Calculated properties

r²SCAN gives Ga6HfY [P4/mmm] an elastic stiffness constant C11 of 147 GPa, an elastic stiffness constant C12 of 60.7 GPa, an elastic stiffness constant C13 of 57.7 GPa, an elastic stiffness constant C33 of 145 GPa, an elastic stiffness constant C44 of 35.0 GPa and an elastic stiffness constant C66 of 35.8 GPa.
r²SCAN+U predicts that MoCaSiO5 [C2/c] has an elastic stiffness constant C44 of 45.4 GPa, an elastic stiffness constant C55 of 95.4 GPa, an elastic stiffness constant C66 of 27.7 GPa, an elastic stiffness constant C15 of 41.9 GPa, an elastic stiffness constant C25 of 11.2 GPa and an elastic stiffness constant C35 of -19.5 GPa.